With DFT-LDA, we obtain for a (100)-oriented surface of UAsS [P4/nmm] (7.6 Å slab) (remark: doubtful: it includes the strain energy of another functional's geometry) a surface energy γ of 1.5 J m-2. Calculations on molybdenum at the titanium position (Mo_Ti) in TiNb2Al2 [P4/mbm] (substituted fraction x = 1/6) with r²SCAN yield a lattice parameter a of 6.963 Å, a lattice parameter c of 3.486 Å, an average distance from the dopant site to its 14 nearest neighbors of 3.042 Å and a relative change in mean atomic volume of -0.637 %. With HSE, we obtain for chromium at the silicon position (Cr_Si) in β-YPS (25% Cr doping) a lattice parameter a of 6.870 Å, a b-axis lattice constant of 9.039 Å, a lattice parameter c of 4.803 Å, an average distance from the dopant site to its 4 nearest neighbors of 1.751 Å and a relative change in mean atomic volume of 2.003 %. Calculations on Pd3Au3Ga2 [P-62m] with r²SCAN yield a lattice parameter a of 7.042 Å, a lattice parameter c of 2.946 Å, a theoretical density of 13.77 g/cm3, a mean NN distance of 2.661 Å and a shortest interatomic contact of 2.604 Å. Calculations on a neutral nitrogen interstitial (N_i) in VCr2AlB4 [Pmmm] (32-atom simulation cell) with r²SCAN yield a maximum host-atom displacement of 0.121 Å. Calculations on zinc at the nickel position (Zn_Ni) in O1-nickel(IV) oxide [P-3m1] (5.56% Zn doping) with r²SCAN+D3(BJ) yield a total spin moment ms of the cell of 2 Bohr magnetons and a maximum local spin moment of 0.287 Bohr magnetons. With GGA-PBEsol, we obtain for Co4Ni6CuRu [I4/mmm] an energy of mixing ΔE_mix (reference states: Co2Ni3Cu and Co2Ni3Ru, both in space group P4/mmm) of 39.09 meV atom⁻¹. With DFT-LDA, we obtain for Na substituting for Ta in 1T-TaS2 [P-3m1] (25% Na) a DOS near EF (about ±0.4 eV) of 0.309 states/eV per atom.